First-principles data

CoSi$_{2}$ (Fm$\bar{3}$m), fluorite-type structure, in uniaxial strain normal to (111), lateral lattice held | DFT (r2SCAN) | separation of the neighboring silicon atoms pulled apart most under tensile loading to 11.2% strain 2.936 angstrom | separation of the neighboring silicon atoms pulled apart most under tensile loading to 12% strain 2.963 angstrom | separation of the neighboring silicon atoms pulled apart most under tensile loading to 15% strain 3.031 angstrom | separation of the neighboring silicon atoms pulled apart most under tensile loading to 18% strain 3.095 angstrom | separation of the neighboring silicon atoms pulled apart most under tensile loading to 21% strain 3.158 angstrom | separation of the neighboring silicon atoms pulled apart most under tensile loading to 24% strain 3.215 angstrom
Si (Fd$\bar{3}$m), under (110)[001] shear, all other stress components relaxed | DFT (r2SCAN) | interatomic distance of the Si-Si neighbours stretched most by the load at 35% strain in shear 2.504 angstrom